one-shot HSE06 on r2SCAN+rVV10 orbitals and geometries predicts that a t-ZrO2 (100) slab in vacuum (P42/nmc, 8 cation layers) (3.6 × 3.6 × 5.2 Å cell setting, -1.5% equibiaxial strain, adsorbate-free) (remark: not checked against measurements; the film left that phase as it relaxed, and what it became depends on the search; the k-mesh can miss a band edge) has an ionisation energy (mean of both faces) of 6.61 eV, an electron affinity (mean of both faces) of 1.55 eV and a calculated band gap (counting any surface states) of 5.1 eV.

ωB97M-V/SMD//B3LYP-D4 predicts that Si(OH)3–N(CH3)2 + H2O (aqueous Si–N cleavage, SiCN cluster model) (in neat water with 3 additional explicit waters, associative route) (remark: this method missed its lab check; the change with temperature is unreliable; ωB97M-V's Si-N barriers are far below those from measured etch rates) has a Gibbs energy barrier at 80 °C (largest rise from the reactants or any minimum reached first) of 59.5 kJ/mol, a log10 of the Eyring rate per bond in s⁻¹ (80 °C, in pure water) of 4.1, a Gibbs energy barrier at 160 °C (largest rise from the reactants or any minimum reached first) of 75.0 kJ/mol and a log10 of the Eyring rate per bond in s⁻¹ (160 °C, in pure water) of 3.9.

r2SCAN + T-matrix and Boltzmann transport predicts that a Sb_B center in zinc-blende BP in F-43m, #216 (electrically neutral) (remark: this method missed its lab check; rough, as it's largely extrapolated to long waves; rough, as its electronic state depends on the k-points) has a lattice thermal conductivity at 300 K (1e21 defects/cm³) of 30.7 W/(m K).

r2SCAN-D4//ωB97X-D3(BJ) gives dissociative electron ionisation of an isolated YI2(OH) molecule giving neutral YI(OH), I⁺ and 2 outgoing electrons (remark: not checked against measurements; includes a large, rough spin-orbit shift) a thermochemical threshold energy at 0 K of 14.30 eV.

rev-vdW-DF2 predicts that TiBr on the Si-terminated (021) facet of TiSi2 in the C49 structure (axis convention a < c < b) (remark: this method missed its lab check) has a formation energy (against Ti(s), HBr(g) and H2(g)) of -2.70 eV.

LDA predicts that Mg-substituted wurtzite BeO (41.7% cation-site substitution) (zero external stress, random alloy modelled by one Be28Mg20O48 SQS) (remark: not checked against measurements) has a longitudinal sound speed along c at open circuit of 9.48 km/s.

r2SCAN+rVV10 gives a single Mo adatom on suspended graphene containing a H-passivated divacancy, one H on each of its 4 edge atoms (remark: not checked against measurements; a lower state that displaces an atom of the sheet isn't counted) a barrier to pass through the sheet from its deepest site of 3.35 eV.

r2SCAN with spin–orbit coupling + Boltzmann transport with a constant mean free path gives YZnSn in P63/mmc, #194 (after r2SCAN structural relaxation) (remark: the same calculation in r2SCAN missed its lab check) an apparent carrier density from the size of the mean Hall coefficient at 295 K of 0.421 ×10²² cm⁻³ and a Hall mobility at 295 K per nm of mean free path of 2.63 cm²/(V s).

PBE0-D3(BJ) on r2SCAN+rVV10 geometries predicts that the reaction Si-N + NH3 → Si-NH2 + H-N of one molecule with one Si-N bond in hydrogenated a-SiCN containing 39 atom % H (Si36N22C28H54 supercell) (a single 1.77 Å bond taken as typical, Si under attack has 1 Si–N and 3 Si–C bonds, leaving N bridges 3 Si with angles of 113° and 119° to the attacked bond) (remark: the same calculation in r2SCAN+rVV10 missed its lab check on reaction energies; the glass is a bond-switching model) has a reaction energy (from the free gas and the empty glass, negative if favourable) of 1.20 eV.

PBEsol predicts that a cluster of 6 Cu atoms on Si(100)-(2×1) whose dimers each bear one OH group and one H atom, with the OH groups confined to one side of the row (lowest-energy structure found, unreacted with the surface) (remark: the same calculation in r2SCAN+rVV10 missed its lab check; an atom lies within the surface; rests on an intact structure that is metastable against reacting with the surface; the flat form isn't level) has an energy per atom relative to the bulk metal of 1.02 eV, a binding energy per atom against free atoms (positive if bound) of 3.05 eV, an energy to split into adsorbed clusters of 4 and 2 atoms of 1.03 eV and an energy to split into adsorbed clusters of 3 and 3 atoms of 1.21 eV.

CCSD(T)//ωB97X-D3(BJ) predicts that gas-phase negative ion formation via e⁻ + WOCl3 → WCl3⁻ + O (remark: not checked against measurements; a large triples correction) has a thermochemical threshold energy at 0 K of 5.21 eV.

ωB97X-D3(BJ) predicts that the gas-phase protolysis MoCl5 + HI → MoCl4I + HCl has a Mo-Cl distance (reacting bond in the first reactant) of 2.28 Å, a Mo-Cl Mayer bond order (reacting bond in the first reactant) of 1.13, a Hirshfeld charge on the Mo in the first reactant of 0.65 e, a H-I distance (reacting bond in the second reactant) of 1.61 Å and a H-I Mayer bond order (reacting bond in the second reactant) of 0.99.

harmonic transition-state theory on rev-vdW-DF2 gives the reaction HfCpN* → HfN* + (Cp)* on Hf/N-terminated HfN(100) (remark: this method missed its lab check on barriers; the program warned about an electronic state; DFT didn't follow the whole path) a log10 of the forward rate constant in s⁻¹ (200 °C) of 3.8, a log10 of the forward rate constant in s⁻¹ (300 °C) of 5.3, a log10 of the forward rate constant in s⁻¹ (400 °C) of 6.4 and a log10 of the backward rate constant in s⁻¹ (300 °C, per site at unit coverages) of 9.1.

r2SCAN on r2SCAN+rVV10 geometries gives a surface N atom (bonded to H and Si, and to Zr of the adsorbate; donating an H bond to N; level with the adsorbate-free surface's top heavy atom) beside the adsorbed product of the step N-Zr(C5H5)(NMe2)2* + NH3 → N-Zr(C5H5)(NH2)(NMe2)* + HNMe2 (earlier: ZrCp(NMe2)3 binds at N-H and loses NMe2 as HNMe2) on β-Si3N4(0001) surface with 6.0 NH2 and 6.0 NH groups per nm² (at a coverage of 0.67/nm²) (remark: the product may have lower forms) a Bader charge of N (ground state) of -1.82 e and a Bader charge of N (with the core hole, counting its charge) of -1.50 e.

r2SCAN+rVV10//rev-vdW-DF2 gives the reaction 8 IrSi(s) + Si2H6(g) → 2 Ir4Si5(s) + 3 H2(g) (remark: not checked against measurements) an electronic reaction energy of -1.64 eV, a reaction free energy with each gas at 1 bar (200 °C) of -2.42 eV, a reaction free energy with each gas at 1 bar (300 °C) of -2.56 eV and a reaction free energy with each gas at 1 bar (400 °C) of -2.71 eV.

LDA gives LaAlO3 perovskite (I4/mcm film in (001) orientation, strained -3% along both in-plane directions, a ≤ b in the pseudocubic basis) (remark: not checked against measurements) a lattice constant a of 3.636 Å, a lattice constant b of 3.636 Å, a lattice constant c of 3.852 Å, a volume per formula unit of 50.93 Å³ and a mean bond angle at the anions that join octahedra of 169.9 degrees.

HSE06 ΔSCF on r2SCAN geometries predicts that F_i-S_O in α-quartz SiO2 in P3221, #154 (charge -1, atom: F with 1 Si at 1.68 Å, part of the defect) (remark: such values missed their lab check, which had only other elements) has a core-level F 1s binding-energy shift (relative to F on O's site at charge +1) of -6.69 eV.

HSE06-D3(BJ)//r2SCAN+rVV10 gives the etch step *Sr + *OH + HF(g) → *Sr-F + H2O(g) (HF turning OH into H2O, with its F going to Sr) on hydroxylated tetragonal SrTiO3(001), SrO-ended, with 3.3 OH that bridge two Sr and 3.3 lattice OH per nm² (1.21 nm^2 surface supercell) (remark: not checked against measurements; the surface is metastable, as it has a lower form) a reaction energy (from the separated reactants to the separated products) of 0.00 eV, a reaction energy (from the separated reactants to the separated products, at the best site found) of -0.75 eV and a reaction energy (from the separated reactants to the adsorbed products, before desorption) of -1.33 eV.

PBEsol ΔSCF on r2SCAN geometries gives an Al atom (bonded to 3 O at 1.79 to 1.93 Å and 2 W at 2.62 to 2.73 Å; 2.1 Å into the amorphous Al2O3 from the electrode's outer plane) in a stack of W(110)–amorphous Al2O3–W(110) junction with O added at an areal density of 6.2 nm⁻² (remark: atoms' shifts narrowly missed their lab check; one small model of the interface; the stack has a lower, rebuilt form; the oxide's binding energies are probably too high) a core-level Al 2p binding energy (from the Fermi level, calibrated to one measured line) of 73.98 eV.

PBE0-D3(BJ)//ωB97X-D3(BJ) predicts that the precursor complex in the gas-phase ligand metathesis of TiF4 with AlH(CH3)2 giving TiHF3 and Al(CH3)2F (singlet state) (remark: not checked against measurements) has an enthalpy at 298 K relative to the separated reactants of -54.9 kJ/mol.

r2SCAN+rVV10 gives rock salt Ga0.75Sc0.25N with compensating vacancies on 4.17% of the cation sites and compensating vacancies on 4.17% of the N sites (zero external stress, random alloy modelled by one Ga34Sc12N46 SQS) (remark: this method missed its lab check) an energy relative to the wurtzite phase of 353.1 meV per formula unit.

transition-state theory on HSE06-D3(BJ)//r2SCAN+rVV10 predicts that MoF6 adsorbed on bare amorphous Al2O3 (1.11 nm² cell, gas at 10 Pa) (remark: not checked against measurements; one patch of a glass that a learned potential made; the adsorbed molecule has a nearly broken bond) has a log10 of the equilibrium fractional coverage by the intact molecule, ignoring reactions (250 °C) of 0.0.

HSE06 predicts that one C atom replacing Si in the vicinity of the SiO2/4H-SiC(1-100) interface (2.8 Å into the 4H-SiC from interface 1, at a site bonded to 4 C, Fermi level at the VBM of 4H-SiC, against graphite and Si) (remark: one site in one model; not converged with the cell's size; not checked against measurements) has a formation energy (charge -2) of 11.00 eV.

PBEsol on r2SCAN geometries gives Y on Ir's site at the top of the slip by 1/6[11-2] on (111) in Ir in Fm-3m (remark: not checked against measurements) a segregation energy (on the site nearest the fault plane, negative if bound) of -0.454 eV.